Calculated properties

compound  case  theory  remark  shortest adsorbate-to-substrate C–Ir bond distance [Å]  shortest adsorbate-to-substrate O–Ir bond distance [Å]  adsorbate C–H bond length [Å]  adsorbate C–O bond length [Å]  adsorbate O–H bond length [Å]
CH2OH_ad on the iridium (111) facet already bearing Cp ligands at a surface density of 1.9 nm⁻²  A = 1.61 nm²  rev-vdW-DF2  the layer has a lower arrangement that the search missed  2.08  2.35  1.10  1.48  0.99